First-principles data

| formula | symmetry | functional | remark | directional harmonic mean hole mass ⟨1/m_h*⟩⁻¹ [m_0] |
|---|---|---|---|---|
| Ag2TiTe3 | Cmc2_1 | DFT-r2SCAN | doubtful: the gap is so narrow that the bands may be inverted | 0.395 |